First-principles data

With r2SCAN meta-GGA, we obtain for interstitial Au (Auᵢ) in tantalum sulfide Ta₆S (P1̄) an Au-induced change in net cell magnetic moment (one atom added) of 0.00 μ_B.